Calculated properties

When CoGe [Pnma] (-3% biaxial strain in the (010) plane) is calculated with r2SCAN+rVV10+SOC, the volume is 12.7 Å³ per atom.
When MgThN2 [Pmmn] is calculated with rVV10+SOC, the bulk modulus is 100 GPa.
We ran PBEsol on Ta2Pt3 [Fmmm] and found that its density of states within about 0.4 eV of the Fermi level is 0.580 states/eV per atom and its highest zone-centre vibration of the computed cell is 205.6 cm⁻¹.
When pyrite-type cobalt phosphosulphide is calculated with PBEsol+DMFT, the largest lasting moment of a d shell in the paramagnet is 0.055 μB and the largest instantaneous moment of a d shell is 1.313 μB.